Within r2SCAN+rVV10, I41/amd Sn (101) deposited on P-6m2 NbN (10-10), coincidence cell 2 is found to have an interfacial work of separation of 1.06 J/m^2, a shortest interatomic distance across the interface of 2.22 Å and a ΔΦ (Sn relative to NbN) of -1.17 eV.
Imm2 Cu2SnTe3 (010) deposited on Cmcm CaSO4 (100) was studied in r2SCAN+rVV10, where its shortest interatomic distance across the interface equals 2.49 Å and its dipole-induced potential shift at the interface equals -0.194 eV.
Within DFT-r2SCAN, Al3Sc on amorphous HfO2 (remark: a learned potential made the glass) is found to have a vacuum work function of the electrode cleaved from the insulator of 3.40 eV and an unrelaxed work of adhesion of 2.38 J/m^2.
Within r2SCAN+rVV10, P4/nmm BaHI (001) deposited on Ia-3 Sc2O3 (110), coincidence cell 2 is found to have an interfacial work of separation of 0.388 J/m^2, a shortest interatomic distance across the interface of 2.52 Å and a dipole-induced potential shift at the interface of 0.860 eV.
Fm-3m LiBr (110) deposited on F-43m TmNiSb (110) was studied in r2SCAN+rVV10, where its interfacial work of separation equals 0.583 J/m^2, its shortest interatomic distance across the interface equals 2.54 Å and its dipole-induced potential shift at the interface equals -0.867 eV.
Cu2InGaTe4 [I-4, no. 82] was studied in DFT-r2SCAN, where its formation enthalpy equals -0.4 eV/atom.
Within r2SCAN+rVV10, Pm-3m NiAl(110) on Cmcm ZrSi2(010), fit 2 is found to have an interfacial work of separation of 3.25 J/m^2, a shortest interatomic distance across the interface of 2.27 Å and a ΔΦ (NiAl relative to ZrSi2) of -0.576 eV.
I4/mmm Th2N2Te (103) deposited on Pm-3m BaSnO3 (110) was studied in r2SCAN+rVV10, where its interfacial work of separation equals 1.69 J/m^2, its shortest interatomic distance across the interface equals 2.13 Å and its dipole-induced potential shift at the interface equals -0.354 eV.